DFT results

MACE-MPA-0+D3(BJ) (machine-learned potential) predicts that Y2TaNbO8 (P2) has a formation energy of -3.40 eV per atom.